Simulation summary

ordered CoGe$_{0.375}$Si$_{0.625}$ (space group R3) | r2SCAN | lattice constant a 6.305 angstrom | unit-cell parameter c 15.42 angstrom
Ni$_2$AuIn intermetallic (space group P4/mmm) | HSE06 (remark: doubtful: the average over energy may be far from the value at the Fermi level itself, and can even change the other way) | DOS within ~0.4 eV of E$_F$ 0.259 states/eV per atom
Zr$_2$Sn intermetallic (space group I4/mcm), (101) facet, 10.9 Å thick film | optB88-vdW | DOS within ~0.2 eV of E$_F$ 0.858 states/eV per atom
Ag$_4$Al$_7$ intermetallic (space group C2/m), (001) facet, 13.1 Å thick film | r2SCAN | DOS within ~0.2 eV of E$_F$ 0.348 states/eV per atom
hafnium antimonide HfSb (space group P2$_1$3), Nb at the Hf position (Nb$_\text{Hf}$), substitution level 1/16 | HSE06 (remark: doubtful: it includes the strain energy of another functional's geometry) | ΔE$_{sub}$ 0.7 eV
Ge$_3$Si$_7$Sn$_2$ (space group Cm), Ga at the Ge position (Ga$_\text{Ge}$) (next to 2 Ge and 2 Si), substitution level 1/9 | HSE06 | computed largest E$_g$ near the Fermi energy 0.644 eV | computed HOMO-LUMO energy gap ΔE$_{HL}$ 0.000 eV
barium aluminum oxide BaAl$_4$O$_7$ (space group C2/c) | r2SCAN+D3(BJ)-ATM | E$_f$ -3.3 eV/atom
As$_4$Rh$_4$Se$_3$Te (space group R3) | SCAN0 | computed band gap E$_g$ 2.1 eV
BaMgPdAl intermetallic (space group R3m) | LDA (remark: doubtful: it includes the strain energy of another functional's geometry) | E$_f$ -0.4 eV/atom
Ca2MgZnN (space group P4/mmm) | HSE06 | DOS within ~0.4 eV of E$_F$ 0.462 states/eV per atom | Hill shear modulus 36.13 GPa | Hill-averaged Young's modulus 88.94 GPa | highest phonon frequency at q = 0 for the cell used in the calculation 491.6 cm⁻¹ | Voigt-Reuss-Hill Poisson ratio ν$_{VRH}$ 0.231 | longitudinal acoustic velocity (polycrystalline average) 5.917 km/s
F$_6$GeSr (space group R-3), neutral Cu interstitial (Cu$_\text{i}$), 32 atoms per supercell | DD-r2SCANH | computed HOMO-LUMO energy gap ΔE$_{HL}$ 7.651 eV | total spin moment per cell 1 μ_B | maximum local spin moment 0.786 μ_B
BaZnSn intermetallic (space group P6$_3$/mmc), (11-20) facet, 7.0 Å thick film | GAM (remark: doubtful: it includes the strain energy of another functional's geometry) | specific surface energy 0.5 J/m^2
ordered SrTe$_{1.5}$Se$_{0.5}$ (space group P1) | MACE-MPA-0 (machine-learned potential) | atomic volume 35 Å^3/atom
A15 Mo3Sn (space group Pm-3n), Ta substituting for Sn, 1 in 8 | PET-OMat-S (machine-learned potential) | ΔE$_{sub}$ -0.5 eV
cesium potassium silver antimonide CsKAgSb (space group Ama2), (110) facet, 12.8 Å thick film | PBEsol | E$_{vac}$ − E$_{VBM}$ 2.8 eV
C15 TaV2 (space group Fd-3m) | vdW-DF-cx | DOS within ~0.4 eV of E$_F$ 1.368 states/eV per atom
Sr$_2$CuZn$_7$ intermetallic (space group C222), Ni at the Zn position (Ni$_\text{Zn}$) (site 4 of 5), substitution level 1/21 | PBEsol | ΔE$_{sub}$ 0.2 eV
Sc2S3 (space group C2/c), (010) surface, 21.7 Å film | r2SCAN | E$_{vac}$ − E$_{VBM}$ 5.9 eV
Ti5Se4 (space group I4/m), Cd substituting for Ti (7-fold site), 1 in 15 | HSE06 | DOS within ~0.4 eV of E$_F$ 0.513 states/eV per atom
AlB2-type ScB<sub>2</sub>, Sc-site Na, 1 out of 8 | HSE06 | ΔE$_{sub}$ 4.3 eV
La$_2$Rh$_3$CuGa$_4$ intermetallic (space group P-4m2), Sn at the Ga position (Sn$_\text{Ga}$) (site 2 of 3), substitution level 1/16 | PET-OMAD-S (machine-learned potential) | ΔE$_{sub}$ 0.1 eV
cesium gold phosphide CsAu$_2$P (space group Cmcm) | N12 | harmonic average of the effective mass of holes over crystal directions 0.610 m0
La8Ge5As (space group I-4), neutral Ge vacancy (site 2 of 2), 28-atom cell, from the pure elements | PBEsol | E$_f$ 2.6 eV
As$_4$Te$_3$ (space group C2/m), neutral As self-interstitial (As$_\text{i}$), 42 atoms per supercell | MS0 | DOS within ~0.4 eV of E$_F$ 0.318 states/eV per atom
La3Pt3Ge (space group P-1), (010) surface, 10.9 Å film | r2SCAN | average nearest-neighbor distance 2.810 angstrom | vertical distance between the film's topmost and bottommost nuclei 8.864 angstrom | min. internuclear distance 2.481 angstrom
HgS$_2$SeZn$_2$(11-20) surface (space group P3m1), 6.0 Å thick film | HISS+SOC | conduction band minimum below the vacuum level 3.7 eV
Y2H2ClI3 (space group P3m1), neutral Cl-on-I antisite (site 3 of 3), 32-atom cell | r2SCAN+D3(BJ) | computed largest E$_g$ near the Fermi energy 3.476 eV | computed HOMO-LUMO energy gap ΔE$_{HL}$ 3.476 eV
Cd5STe4 (space group Imm2), (100) surface, 9.0 Å film | r2SCAN | E$_{vac}$ − E$_{VBM}$ 5.7 eV
scandium vanadium oxide ScVO$_4$ (space group P2/c), neutral antisite vanadium on the Sc sublattice, 48 atoms per supercell | r2SCAN+D3(BJ) | total spin moment per cell 2 μ_B | maximum local spin moment 1.373 μ_B
NiAgCu$_2$ intermetallic (space group R-3m), (11-20) facet, 7.9 Å thick film | r2SCAN | net magnetization 0.1 Bohr magnetons per atom
AsGa$_2$In$_2$P$_3$(010) surface (space group Cm), 8.1 Å thick film | HSE06 | specific surface energy 0.6 J/m^2
In5Ga3Te4Se4 (space group Cm), neutral In vacancy (site 5 of 5), 48-atom cell | r2SCAN+D3(BJ) (remark: doubtful: the moment doesn't fit the electron count, so bands are partly filled on this k-mesh) | total spin moment per cell 0.846 μ_B | maximum local spin moment 0.201 μ_B